First-principles data

Q: What does DFT (r2SCAN) give for NbMnNi2 in #139 (on the lattice of MoMnNi2)?
A: The mean distance to the nearest neighbour is 2.559 Å and the mean distance from the Nb site to its 12 nearest neighbours is 2.583 Å.

Q: What does DFT (PBEsol) give for Co3Cu2 in #166?
A: The density is 9.374 g/cm³, the mean distance to the nearest neighbour is 2.446 Å, the lattice constant a is 2.472 Å, the lattice constant c is 30.53 Å and the mean distance from the Co site to its 12 nearest neighbours is 2.466 Å.